[rev-vdW-DF2] Ru(EtCp) adsorbed on Ru(10-15): shortest Ru_ads–Ru_surf distance = 2.49 Å, shortest C-Ru distance (adsorbate C, surface Ru) = 2.20 Å, longest C-C bond length in the adsorbate = 1.53 Å, Ru–C bond distance in the adsorbate = 2.11 Å